DFT results

We ran HSE06 hybrid DFT on chlorine at an interstitial site in rutile magnesium fluoride (remark: a lower state may be missing; the guest may have taken a host atom's site; a further charge may be stable; the carriers may be the host's own; a charge may not be stable; this method missed its lab check) and found that its highest thermodynamically stable charge state is 3 e.

When HF adsorbed on OH-terminated amorphous HfO2 (6.7 OH nm⁻²) (coverage 0.84 per nm², intact) is calculated with RPBE-D3//r²SCAN+rVV10 (remark: not checked against measurements; partly dissociated, with a bond stretched by over 18%; one small patch, and a learned potential made the glass; at best metastable, as a reacted form is lower in r2SCAN+rVV10), the E_ads (negative for stable adsorption) is -0.76 eV.

When the reaction HfCp2Cl2 → Hf(C5H5)2Cl* + Cl* (HfCp2Cl2 = dichlorobis(cyclopentadienyl)hafnium) at a full inhibitor layer of acetic acid (bound by AcOH → C2H3O2* + ½ H2; 7.6 per nm²), less one molecule per cell, on clean ruthenium (0001) surface (1.57 nm² cell, gas at 10 Pa) is calculated with transition-state theory on r²SCAN+rVV10 (remark: not checked against measurements; a product has no bond to the surface, and might desorb; an unconfirmed saddle; the product can fall back, so it assumes a further step that takes 1 s; with estimated vibrations), the log10(net TOF / s⁻¹) at 150 °C, without competing reactions is -16.2, the log10(net TOF / s⁻¹) at 250 °C, without competing reactions is -13.6 and the log10(net TOF / s⁻¹) at 350 °C, without competing reactions is -12.4.

We ran RPBE-D3//r²SCAN+rVV10 on Si(OEt)4 adsorbed on bare bixbyite Y2O3(111) (coverage 0.52 per nm², intact) (remark: not checked against measurements) and found that its E_ads (negative for stable adsorption) is -2.39 eV.

We ran PBE0-D3(BJ)//ωB97X-D3(BJ) on the gas-phase formation of CH3N(CH3)SiH2SiCl3 and H2 from SiH3N(CH3)2 and SiHCl3 by silylation (remark: not checked against measurements) and found that its reaction enthalpy ΔHr (298 K) is -6.9 kJ mol⁻¹.

When anti-site disordering in vanadium disilicide (VSi2) (space group No. 180) (long-range order parameter 0.50, where 1 is ordered and 0 random, atoms at rest, averaged over directions) is calculated with PBEsol + Kubo-Greenwood (remark: not checked against measurements; the host has few or slow carriers, so it may be off severalfold; the lattice partly rebuilt itself on relaxing; a cell changed shape, which a film might not allow), the ρ0 is 196 μΩ cm.

We ran transition-state theory on r²SCAN+rVV10 on the reaction O-[C4H12NSi]* + MoO2Cl2 → O-MoOCl2(O[C4H12NSi])* at a full inhibitor layer of bis(dimethylamino)dimethylsilane (bound by SiMe2(NMe2)2 + H* → SiC4H12N* + C2H7N; 2.1 per nm²), less one molecule per cell, on non-crystalline SiO2 with 4.1 surface OH groups per square nanometer (1.45 nm² cell, gas at 10 Pa) (remark: not checked against measurements; from a constrained structure, not a true saddle; one patch of a glass that a learned potential made; the product can fall back, so it assumes a further step that takes 1 s; the reference layer relaxed to a lower form; the slab has a lower form; with estimated vibrations) and found that its log10(net TOF / s⁻¹) at 250 °C, without competing reactions is -10.0, its log10(net TOF / s⁻¹) at 400 °C, without competing reactions is -10.9 and its log10(net TOF / s⁻¹) at 550 °C, without competing reactions is -11.5.

We ran B3LYP-D4/C-PCM on the first intermediate in the aqueous oxidation of the Ga-P bond of Ga(OH)2(H2O)-PH2 (a cluster model of GaP) by Br2 (3 further explicit waters, etchant at 1 mol/L, multistep oxidation; at this point: with the bond whole and no new group other than water on the metal after the oxidant has split) and found that its Ga-P bond distance (bond to the leaving group) is 2.470 Å.